rev-vdW-DF2 gives the surface reaction CH<sub>2</sub>CHCHCH<sub>2</sub>O_ads → CH<sub>2</sub>CHCHCHO_ads + H_ads on single-crystal Rh(211) (remark: this method missed its lab check) a forward barrier E<sub>a</sub>,fwd, referenced to the adsorbed reactant of 0.40 eV.

r2SCAN+rVV10//rev-vdW-DF2 gives the reaction cyclo[CH2CH2CHCHCH]* → CpH* + H* on Ru/Si-terminated CsCl-type RuSi(110) (remark: the same calculation in rev-vdW-DF2 missed its lab check) a forward barrier E<sub>a</sub>,fwd, referenced to the adsorbed reactant of 0.74 eV.